Computed values

Compound  System  Theory  Remark  Energy (enthalpy) relative to AbBcBbA BcCaCcB stacking [meV per unit cell]  van der Waals gap (distance between facing atomic planes) [Å]
a parallel bilayer of MoSi2N4 in AbBcBbA AbBcBbA stacking  under a vertical pressure of 1 GPa, sites lettered from the bottom, anions in capitals  rev-vdW-DF2  not checked against measurements  77.66  3.347